## ordered Si₀.₂₅Ge₀.₇₅ (P3m1, trigonal)
PBE results
formation energy: 0.04 eV per atom

## ordered W₀.₅Mo₀.₅S₂ (Pmma, orthorhombic), two-dimensional (2D) nanosheet, 3 layers
PBE+D3(BJ) results
mean distance to the nearest neighbour: 2.403 Å
height between the outermost atoms: 15.29 Å
mean spacing of the layers: 6.072 Å

## SrCa2PbO (P4/mmm)
LAK results
remark: doubtful: the cell and its end members may not have kept one structure
energy of mixing from Sr3PbO and Ca3PbO in the Pm-3m structure: 24.57 meV/atom

## ordered AuZn₀.₇₅Cd₀.₂₅ (R3̄m, rhombohedral)
AM05 results
volume: 16.0 Å³ per atom

## Sn3SSe5, neutral Sn vacancy (next to 6 Se) in a sheet, 27-atom cell
PBEsol results
remark: doubtful
net spin moment of the cell: 0.000 μB
largest spin moment on one atom: 0.000 μB

## SnGe₃HfSiN₈ (Pm, monoclinic)
PET-MAD-S 1.6 (machine-learned potential) results
volume: 13.3 Å³ per atom

## Al₃As₃N₈ (Pm, monoclinic), neutral arsenic self-interstitial (Asᵢ), 28-atom cell, from the pure elements
PBE results
formation energy: 0.68 eV

## ordered Ta₀.₅Nb₀.₅C (C2/m, monoclinic), (100) surface, 17.8 Å film
RPBE results
work function: 3.31 eV

## A-La₂O₃, (0001) surface, 12.4 Å film
PBE+D4 results
ionization energy: 5.57 eV

## ScBiSSeTe, neutral selenium-on-sulfur antisite (Se_{S}) (next to 2 Bi and 4 Sc) in a sheet, 20-atom cell
PBE results
remark: doubtful
electron affinity: 4.82 eV

## Ti₃CN₂ (Immm, orthorhombic), (001) surface, 9.1 Å film
PBE results
surface energy: 2.63 J/m²

## ordered Ta₀.₅Nb₁.₅O₅ (Cm, monoclinic)
PBEsol results
volume: 13.7 Å³ per atom

## RbKAl2F8 (Cmmm)
PET-MAD-S 1.6 (machine-learned potential) results
volume: 13.4 Å³ per atom

## 2H-GaAs, (101̄0) surface, 7.0 Å film
PBE0@PBE results
electron affinity: 3.29 eV
measured: GaAs (F-43m): electron affinity = 4.07 eV (p-type)

## ordered Sn₀.₅Si₀.₅O₂ (Pmn2₁, orthorhombic), (100) surface, 6.0 Å film
MACE-MPA-0 (machine-learned potential) results
surface energy: 0.58 J/m²

## ordered Sn₀.₅Si₂.₅C (Cm, monoclinic), (010) surface, 5.4 Å film
r2SCAN results
work function: 5.07 eV